First-principles data

rev-vdW-DF2 run on atomic oxygen adsorbed on molybdenum (321) with bromine preadsorbed at 6.3 atoms/nm², lateral cell area: 1.11 nm² finished: shortest interfacial O–Mo bond, adsorbate O to surface Mo = 1.99 angstrom